Calculated properties

According to PBE0-D3(BJ)/SMD//B3LYP-D4, HF2⁻ attack on cluster-modeled low-k organosilicate (Si(CH3)3-OSiH3) in water with Si-O bond rupture (3 additional explicit H₂O, etchant at 1 mol L⁻¹, associative reaction path) (remark: this method missed its lab check) has a Gibbs free energy of the reactant complex relative to the separated reactants at 25 °C of 31.4 kJ mol⁻¹, a ΔG‡(TS1) vs. separated reactants (Si–F formation, 25 °C) of 93.8 kJ mol⁻¹, a Gibbs free energy change for forming the intermediate adduct from the separated reactants at 25 °C of 87.8 kJ mol⁻¹ and a Gibbs energy ΔG of the post-reactive complex relative to the reactants at infinite separation (25 °C) of 31.5 kJ mol⁻¹.
At the LC-ωPBE-D3(BJ)/SMD//B3LYP-D4 level, the aqueous oxidation of the Si-Si bond of Si(AsH2)(SiH3)(OH)-SiH3 (a cluster model of silicon with arsenic) by H2O2 (multistep oxidation in 1 M etchant with 3 extra explicit solvent waters) (remark: this method missed its lab check) shows a Gibbs free energy of the reactant complex relative to the separated reactants at 25 °C of 19.5 kJ mol⁻¹, a Gibbs free energy change for forming the intermediate adduct from the separated reactants at 25 °C of 90.2 kJ mol⁻¹, a Gibbs free energy change from the separate reactants to transition state 2 (Si–O bond formation, Si–Si and O–O bond rupture, H transfer) at 25 °C of 126.4 kJ mol⁻¹ and a Gibbs energy ΔG of the post-reactive complex relative to the reactants at infinite separation (25 °C) of -493.3 kJ mol⁻¹.